Calculated properties

1. AuGaMg (space group P$\bar{6}$2m, no. 189): DFT-PBEsol (remark: doubtful) N(E) within ~0.2 eV of E$_{F}$ 0.271 states/eV per atom
2. β-quicksilver (space group I4/mmm, no. 139): rev-vdW-DF2 N(E) within ~0.2 eV of E$_{F}$ 0.204 states/eV per atom, mean Fermi velocity ⟨v$_{F}$⟩ 10.63 10⁵ m/s